Formula & Symmetry & Theory & Result \\
\hline
(1 0 0) CsHfVO5 surface & Pna2_1 & r²SCAN & surface energy 0.9 J/m2 \\
Sn3O2Br2 & P2_1/m & HSE06 & theoretical E_g 0.8 eV \\
Al3GeP2 & I-4m2 & PBEsol & V/N 21 A^3/atom \\
Pa2O4F & R-3m & r²SCAN & D_calc 9.17 g/cc; formation energy with respect to competing phases -6 meV per atom; E_coh 7.43 eV per atom; DOS at E_F 0.33 per eV per atom \\